When the 99Ru Mössbauer spectrum of Mn2FeRu (space group F-43m) is calculated with r2SCAN, the ruthenium isomer shift referenced to metallic ruthenium is -0.06 mm/s, the Ru Mössbauer quadrupole coupling constant e²qQ is 0.27 mm/s, the principal component of the electric field gradient at the ruthenium site is 3.52 ×10²¹ V/m² and the EFG asymmetry (Ru) is 0.00.
We ran r2SCAN+rVV10 on the 99Ru Mössbauer spectrum of C₆H₅Cl₃KNO₅Ru (space group P-1, #2) and found that its ruthenium isomer shift referenced to metallic ruthenium is -0.27 mm/s, its Ru Mössbauer quadrupole coupling constant e²qQ is 0.26 mm/s, its principal component of the electric field gradient at the ruthenium site is 3.30 ×10²¹ V/m² and its EFG asymmetry (Ru) is 0.36.
When the 99Ru Mössbauer spectrum of Ru₂Ba₅O₉Cl₂ (space group P6₃/mmc, #194) is calculated with r2SCAN, the ruthenium isomer shift referenced to metallic ruthenium is 0.06 mm/s, the Ru Mössbauer quadrupole coupling constant e²qQ is -0.08 mm/s, the principal component of the electric field gradient at the ruthenium site is -1.03 ×10²¹ V/m² and the EFG asymmetry (Ru) is 0.12.
We ran r2SCAN on the 99Ru Mössbauer spectrum of Ru₂NiMo (space group P4/mmm, #123) and found that its ruthenium isomer shift referenced to metallic ruthenium is 0.04 mm/s, its Ru Mössbauer quadrupole coupling constant e²qQ is 0.31 mm/s, its principal component of the electric field gradient at the ruthenium site is 3.96 ×10²¹ V/m² and its EFG asymmetry (Ru) is 0.03.